DFT results

At the LAK ΔSCF on r2SCAN geometries level, a Zn atom (with a share of the trapped electrons; neighbours O at 1.99, 1.99 and 2.19 Å; nearest metal In at 2.55 Å; 1.61 Å from the defect) at an O vacancy holding one H (charge -1; as H on metal; the missing O was bonded to 3 In and 1 Zn; nearest metals Zn at 1.6 Å, In at 1.9 Å, In at 2.4 Å, In at 2.4 Å and Ga at 3.5 Å) in amorphous InGaZnO4 (a-InGaZnO4) (remark: not checked against measurements; a learned potential made the glass; metals trap two of the electrons, and in HSE06 such forms are almost never as stable as charge +1; without the cell's charged background, about 0.2 eV higher per unit of positive charge) shows a ΔBE(Zn 2p) relative to the Zn mean in the defect-free film of 0.32 eV.